First-principles data

[r²SCAN+rVV10] D8m V5Si3 (110)/cubic Li2Se (110) junction (remark: this method failed a lab check: work of separation): work per unit area to separate the interface into two free surfaces = 1.08 J/m^2
[r²SCAN+rVV10] tetragonal CaMoO4 (101)/α-SnWO4 (110) junction: work per unit area to separate the interface into two free surfaces = 0.77 J/m^2, shortest interatomic distance across the interface = 2.09 Å, interface dipole = -0.52 eV
[r²SCAN+rVV10] monoclinic Ni5Ge3 (001)/monoclinic ScAl3N4 (010) [wurtzite (11-20)] junction (remark: this method failed a lab check: work of separation): work per unit area to separate the interface into two free surfaces = 1.92 J/m^2
[r²SCAN+rVV10] cubic CdTe (110)/rutile CoF2 (100) junction: work per unit area to separate the interface into two free surfaces = 0.53 J/m^2, shortest interatomic distance across the interface = 2.34 Å, interface dipole = -0.69 eV
[r²SCAN+rVV10] α-W (110)/cubic LaAlO3 (110) junction (remark: this method failed a lab check: work of separation): work per unit area to separate the interface into two free surfaces = 1.92 J/m^2
[r²SCAN+rVV10] P42/mnm IrO2(101) on F-43m InP(110) (remark: this method failed a lab check: work of separation): work per unit area to separate the interface into two free surfaces = 1.80 J/m^2
[r²SCAN+rVV10] monoclinic Sc2Si2O7 (010)/tetragonal MgSiAs2 (110) junction: work per unit area to separate the interface into two free surfaces = 0.87 J/m^2, shortest interatomic distance across the interface = 1.99 Å, interface dipole = -1.86 eV
[r²SCAN+rVV10] cubic ZnAl2O4 (110)/γ-Bi2MoO6 (100) junction: work per unit area to separate the interface into two free surfaces = 1.89 J/m^2, shortest interatomic distance across the interface = 1.84 Å, interface dipole = -0.01 eV
[r²SCAN+rVV10] cubic ScPt3 (110)/rhombohedral KErTe2 (10-14) junction (remark: this method failed a lab check: work of separation): work per unit area to separate the interface into two free surfaces = 1.85 J/m^2
[r²SCAN+rVV10] I41/amd Sn(101) on R-3m NaN3(01-12) (remark: this method failed a lab check: work of separation): work per unit area to separate the interface into two free surfaces = 0.28 J/m^2
[r²SCAN+rVV10] CsCl-type NdCd (110)/perovskite GdScO3 (100) junction (remark: this method failed a lab check: work of separation): work per unit area to separate the interface into two free surfaces = 1.76 J/m^2
[r²SCAN+rVV10] monoclinic TiS3 (001)/monoclinic As2Se3 (010) junction: work per unit area to separate the interface into two free surfaces = 0.29 J/m^2, shortest interatomic distance across the interface = 3.38 Å, interface dipole = 0.00 eV
[r²SCAN+rVV10] P63/mmc Co(0001) on P63/mmc WS2(0001) (remark: this method failed a lab check: work of separation): work per unit area to separate the interface into two free surfaces = 0.95 J/m^2
[r²SCAN+rVV10] rhombohedral As (0001)/monoclinic HfO2 (10-1) junction (remark: this method failed a lab check: work of separation): work per unit area to separate the interface into two free surfaces = 0.55 J/m^2
[r²SCAN+rVV10] B2 TiRe (100)/cubic SrMg (100) junction: work per unit area to separate the interface into two free surfaces = 3.19 J/m^2, shortest interatomic distance across the interface = 2.65 Å, interfacial contact potential = 1.38 eV
[r²SCAN+rVV10] cubic BaMoO3 (110)/orthorhombic Hf3AlN (001) junction: work per unit area to separate the interface into two free surfaces = 2.91 J/m^2, shortest interatomic distance across the interface = 2.08 Å, interfacial contact potential = -0.29 eV